Computed values

PET-OMat-S (machine-learned potential) run on NiAs-type ScTe (space group P63/mmc), +3% biaxial strain in the (0001) plane (remark: without LO-TO splitting) finished: highest zone-center phonon = 221 cm-1
r2SCAN meta-GGA run on CsAuC2N2 (space group R-3) finished: density = 3.702 g/cm³, mean distance to the nearest neighbour = 1.637 Å, lattice constant a = 8.081 Å, lattice constant c = 27.26 Å, mean distance from the Cs site to its 6 nearest neighbours = 3.195 Å
r2SCAN meta-GGA run on Ga2Ta3 (space group P4/mbm), using the Be2Ta3 cell parameters finished: density of states within about 0.2 eV of the Fermi level = 0.259 states/eV per atom
PET-OMat-S (machine-learned potential) run on Co2FeNi (space group I4/mmm) finished: elastic constant C44 = 126.0 GPa, Poisson's ratio (Hill average) = 0.290, longitudinal speed of sound in a polycrystal = 5.681 km/s, transverse speed of sound in a polycrystal = 3.089 km/s, elastic Debye temperature = 460.7 K
DFT (PBE) run on Bi3Ge (space group Cm), using the Bi3Sb cell parameters finished: mean distance to the nearest neighbour = 2.951 Å, mean distance from the Ge site to its 3 nearest neighbours = 2.891 Å
DFT (PBE) run on ordered TiRuAs0.5P0.5 (space group P-6), using the Hf2Ru2AsP cell parameters finished: density of states within about 0.4 eV of the Fermi level = 0.716 states/eV per atom
DFT (PBE) run on Ga2LaO6Y (space group P4/mmm), at 6 gigapascals finished: electron effective mass = 0.56 m_e
DFT (PBEsol) run on ordered Ti0.5Hf0.5CoSi (space group P21/m) finished: volume = 13 Å³/atom
r2SCAN meta-GGA run on Fe3MgSe4 (space group P-4m2), spin-unpolarized (remark: doubtful: it includes the strain energy of another functional's geometry) finished: energy relative to the ferromagnetic start = 609.9 meV per Fe atom
DFT (PBEsol) run on ordered Sn0.5Ge0.25Si0.25O2 (space group Cmm2), ε_biax = -3.6% in the (010) plane, all other strains zero finished: electron effective mass = 0.29 m_e
DFT (PBEsol) run on O3-CoNaO2 (space group R-3m), uniaxial [1-100] strain of +2% finished: volume = 9 Å³/atom
SCAN run on AgSrAsS3 (space group Cc) finished: electron effective mass = 0.72 m_e
rVV10 run on Co2InNi (space group I4/mmm), ε_biax = +1.2% in the (001) plane finished: density of states within about 0.2 eV of the Fermi level = 1.337 states/eV per atom, mean Fermi velocity = 2.183 10⁵ m/s, spin polarisation near the Fermi level = -73.48 %, largest spin moment on one atom = 1.391 μB, energy relative to the unstrained cell = 1.681 meV/atom, mean in-plane stress, positive in tension = 1.556 GPa
PET-OMat-S (machine-learned potential) run on CrFe2 (space group Fmmm) (remark: not the ground state) finished: volume = 11 Å³/atom
GFN1-xTB (tight binding) run on HfSi5N8 (space group I-4) finished: elastic constant C33 = 246.5 GPa, elastic constant C44 = 80.92 GPa, Poisson's ratio (Hill average) = 0.343, longitudinal speed of sound in a polycrystal = 7.739 km/s, transverse speed of sound in a polycrystal = 3.781 km/s, elastic Debye temperature = 568.0 K
DFT (PBEsol) run on GeH (space group P42/mmc) finished: theoretical band gap = 0.0 eV
DFT (PBE) run on ordered Zr0.25Ti0.75O2 (space group C222), ε_biax = +0.8% in the (010) plane finished: volume = 12 Å³/atom
optB88-vdW run on PtS2Se2Sn (space group P3m1) finished: formation energy = -0.4 eV/atom
DFT (PBE) run on Nb3Ru4Ti (space group Cmmm), uniaxial [100] strain of +1% finished: theoretical band gap = 0.0 eV
DFT (PBEsol) run on NbO4W (space group Cmmm) finished: longest distance from O to its first shell of neighbours = 2.065 Å
r2SCAN meta-GGA run on ordered Ga0.75Al0.25P0.875As0.125 (space group P3m1), ε_biax = +0.75% in the (0001) plane finished: strain normal to the (0001) plane = -0.273 %
BLYP run on ordered YIn0.5Ga0.5O3 (space group P-6m2) finished: hole mass (harmonic mean over directions) = 1.206 m_e
DFT (PBE) run on MgS (space group P63mc) finished: theoretical smallest direct gap = 3.624 eV
DFT (PBEsol) run on CoFe3Pt (space group P4mm) finished: largest spin moment on one atom = 2.978 μB